Simulation summary

Experimentally, Sr (Fm-3m) has a bulk modulus of 11.6 GPa (300 K). cubic Sr (No. 225) was studied in PBEsol, where its bulk modulus B equals 12 GPa.